Calculated properties

With r2SCAN, we obtain for Ni2CoB3 in C2/m (under 1.5 GPa pressure) a density of states within about 0.4 eV of the Fermi level of 0.339 states/eV per atom.

With HSE06@PBE, we obtain for NbBiLi2O6 in R-3 a calculated smallest direct gap of 2.984 eV.

Calculations on AlGaNAs in R3m with PBE yield a volume of 17.1 Å³ per atom.

Calculations on ordered MoSe1.5Te0.5 in P3m1 (P3m1 atomic arrangement with 24% mixed pairs) with PBE+D3(BJ) yield an energy relative to the P3m1 order with 6% unlike pairs of -0.001 meV/atom.